{"compound": "SiO2(101) surface (α-cristobalite) bearing 4.9 OH/nm² as single silanols", "system": "reaction O-H* + CoCl2(tmeda) → O-CoCl(tmeda)* + HCl (first ligand exchange; tmeda = tetramethylethylenediamine), lateral cell area of 1.63 nm²", "method": "RPBE//r2SCAN+rVV10", "remark": "not checked against measurements", "adsorption energy before reaction, E(adsorbed) − E(separated) [eV]": 0.02, "reaction energy ΔE, separated reactants → separated products [eV]": 0.61, "reaction energy ΔE, separated reactants → separated products, at the most favorable site found [eV]": 0.65, "pre-desorption reaction energy, from separated reactants to adsorbed products [eV]": 1.08, "desorption energy of the gaseous product [eV]": -0.47}
{"compound": "β-Si3N4(0001) with 6.0 NH2 and 6.0 NH per nm²", "system": "reaction B-N-H* + Ti(NMe2)4 → B-N-Ti(NMe2)3* + HNMe2 (next cycle's ligand exchange; following N-H* + BCl3 → N-BCl2* + HCl and then N-BCl2* + NH3 → N-BCl(NH2)* + HCl and then N-BCl(NH2)* + NH3 → N-B(NH2)2* + HCl; the grafted B is bonded to one NH of the surface), 1.50 nm² cell", "method": "rev-vdW-DF2//r2SCAN+rVV10", "remark": "not checked against measurements", "E(pre-reaction complex) − E(surface) − E(gas-phase reactant) [eV]": -0.65, "overall reaction energy ΔE (isolated reactants → isolated products) [eV]": -0.39, "pre-desorption reaction energy E_rxn (vs. separated reactants) [eV]": -0.82, "desorption energy of the gas-phase product [eV]": 0.42}
{"compound": "Ge(110) with a single hydrogen atom chemisorbed on each first-layer germanium atom", "system": "etch step (*Ge)(*GeH)2GeBr + HF(g) → (*Ge)(*GeH)GeBrF + *GeH2 (HF breaking the Ge-Ge chain bond), 1.36 nm² slab model", "method": "RPBE//r2SCAN+rVV10", "remark": "not checked against measurements", "E_ads = E(surface + reactant) − E(surface) − E(reactant) [eV]": -0.12, "reaction energy ΔEr (product relative to isolated reactants) [eV]": 1.48, "E(product) − E(separated reactants) at the best site found [eV]": 1.41}
{"compound": "hydrogen-passivated Si(100)-2×1 surface with one hydrogen atom on each dimer atom", "system": "etch step H2O2(g) → H2O (near the surface, with no covalent bond to it) + O (on the site's neighbour Si and a further Si), with the surface's Si-Si parted (the first reaction of H2O2 near the C-Si back bond of (*Si)2(*SiH)CH; C in place of the reacting Si atom), 1.18 nm² slab model", "method": "RPBE//r2SCAN+rVV10", "remark": "not checked against measurements", "E_ads = E(surface + reactant) − E(surface) − E(reactant) [eV]": 0.08, "reaction energy ΔEr (product relative to isolated reactants) [eV]": -4.60}